First-principles data

compound	symmetry	functional	remark	τ_h at 2 eV (G₀W₀) [fs]	inelastic scattering length of holes at 2 eV in the G0W0 approximation [nm]
N4 Y3 Zr1	No. 65	G₀W₀@r2SCAN	a lower bound	32.9	13.2